Simulation summary

InP(110) surface carrying 10.9 adsorbed fluorine atoms per nm², with no adsorbates beforehand, 1.47 nm² slab cell
functional: r²SCAN+rVV10
remark: a rebuilt layer, which a real surface needn't reach; from a provisional projection
mean ICOHP for F-P pairs where the added F binds to 1 P: -9.40 eV
ICOBI_avg (F–P) for added F with 1 F–P bonds: 0.64